First-principles data

optB86b-vdW run on SrRh6As4 (P-6m2, #187), bismuth at the arsenic position (9-fold site), 1 out of 12 finished: N(E) within ~0.4 eV of E_F = 0.496 states/eV per atom
PBEsol run on AgSn5Sb4 (I4/mmm) finished: cell volume per atom = 27 Å^3/atom
PBEsol run on MgCd2O3 (Cmc2_1, #36), (100) surface, thickness t = 15.8 Å finished: computed bandgap energy = 1.0 eV
HSE06 run on Ga2Al5P7 (R3m, #160), selenium at the phosphorus position (site 5 of 7), 1 out of 21 (remark: doubtful) finished: total spin moment m_s of the cell = 0.500 Bohr magnetons, max. atomic spin moment m_s = 0.009 Bohr magnetons
HSE06 run on CrIr5 (Cmmm), (010) surface, 5.7 Å film (remark: doubtful: it includes the strain energy of another functional's geometry) finished: surface formation energy = 3.2 J/m2
r2SCAN run on FePdNi (I4mm, #107), neutral iron vacancy, 27-atom cell, chemical potentials of the pure elements finished: E_form = 1.6 eV
r2SCAN run on BaNiGe2 (R-3m, #166), (11-20) surface, thickness t = 14.2 Å finished: mean NN distance = 2.648 Å, distance between the top and bottom atomic planes of the slab = 12.97 Å, minimum distance between any two atoms = 2.361 Å
HSE12 run on ScSiSe3 (R-3, #148) finished: computed bandgap energy = 2.3 eV
Stillinger-Weber (force field) run on Cd8Hg2Te3SSe6 (Pm, #6) finished: G_H = 24.55 GPa, Young's modulus (Voigt–Reuss–Hill average) = 63.17 GPa, ω_max(Γ) of the simulation cell = 350.0 cm^-1, E_mix (ref. Cd4HgS2Se3 and Cd4HgTe2Se3, both R3m) = 3.503 meV per atom, Poisson's ratio ν_H in the Hill approximation = 0.287, longitudinal wave speed c_L in a polycrystal = 3.635 km s⁻¹
HSE06 run on ZrNb2C3 (Immm), (010) surface, 4.5 Å film finished: N(E) within ~0.2 eV of E_F = 0.305 states/eV per atom
HSE06+D3(BJ) run on In5Ga3Te2Se6 (P1, #1), cadmium at the indium position (site 1 of 5), 1 out of 10 finished: computed maximum gap around the Fermi energy = 0.933 eV, computed energy gap between occupied and unoccupied states = 0.000 eV
PBEsol run on CsTe2O6 (Fd-3m), neutral N interstitial, 36-atom cell finished: N(E) within ~0.4 eV of E_F = 0.089 states/eV per atom
r2SCAN run on Y3RhPd2In2Sn (Amm2, #38), (010) surface, thickness t = 13.2 Å finished: mean NN distance = 2.793 Å, distance between the top and bottom atomic planes of the slab = 11.45 Å, minimum distance between any two atoms = 2.683 Å
LDA run on NiAgIn4 (P4/mmm, #123), neutral antisite nickel on the silver sublattice, cell size N_atoms = 24 finished: N(E) within ~0.4 eV of E_F = 0.440 states/eV per atom
r2SCAN run on Cd4Al6O12S (I-43m, #217), neutral aluminum vacancy, cell size N_atoms = 46 finished: average outward movement of the atoms coordinating the defect site = 0.089 Å, largest host-atom relaxation distance = 0.372 Å
r2SCAN run on Y2IrNi3 (R-3m) finished: N(E) within ~0.4 eV of E_F = 0.784 states/eV per atom
HSE06 run on Ca4Pd2N (I4/mmm, #139), (100) surface, thickness t = 7.0 Å finished: work function = 2.7 eV
r2SCAN+rVV10 run on Rb2NaMnF6 (I4/mmm), (100) surface, 11.7 Å film finished: magnetization M = 0.4 Bohr magnetons per atom
HSE06+D3(BJ) run on PtSnV2Se8 (C2/m, #12) (remark: doubtful: it includes the strain energy of another functional's geometry) finished: E_form = -0.5 eV/atom
vdW-DF-C09 run on Mg3La (P6_3/mmc, #194), (0001) surface, thickness t = 5.2 Å finished: computed bandgap energy = 0.0 eV; vs experiment: bulk Mg3La (Fm-3m): band gap 0 eV (a metal, no gap)
r2SCAN run on BaSr2Zn (C2/m), neutral Zn vacancy, 32-atom cell finished: average outward movement of the atoms coordinating the defect site = 0.059 Å, largest host-atom relaxation distance = 0.086 Å
HSE12s run on WPd6Zn (P4/mmm, #123) finished: N(E) within ~0.4 eV of E_F = 0.274 states/eV per atom
r2SCAN run on Co7Ni2 (P-31m, #162), (10-11) surface, thickness t = 9.4 Å finished: work function = 4.5 eV
r2SCAN+rVV10 run on NbIrNi4 (F-43m, #216), neutral iridium vacancy, cell size N_atoms = 24 finished: N(E) within ~0.4 eV of E_F = 0.985 states/eV per atom